First-principles data

When Al3Cu2Ag in P-3m1, no. 164 is calculated with DFT-PBEsol, the ρλ along the c-axis is 9.244 10⁻¹⁶ Ω m².